YIr6Ge4 (space group P-6m2)
functional: r2SCAN
elastic constant (C11): 364 GPa
elastic constant (C12): 176 GPa
elastic constant (C13): 172 GPa
elastic constant (C33): 341 GPa
elastic constant (C44): 95.2 GPa